Computed values

| formula | space group | case | theory | remark | result |
|---|---|---|---|---|---|
| CaLu2O4 | Fd-3m, no. 227 | - | DFT (r2SCAN) | - | mean electron mass 0.41 m_e |
| VMnFeMg | P4_2/mmc, no. 131 | - | DFT (LDA) | doubtful | density of states within about 0.4 eV of the Fermi level 1.095 states/eV per atom; spin polarisation near the Fermi level -31.60 %; largest spin moment on one atom 2.609 μB |
| Co6PdNi | Pmm2, no. 25 | - | DFT (PBEsol) | - | net moment 1.36 μB/atom |
| C20H10N2 | P-1, no. 2 | under an applied pressure of 2 GPa | r²SCAN+D3(BJ) | - | longest distance from C to its first shell of neighbours 1.443 Å; change in volume -10.21 % |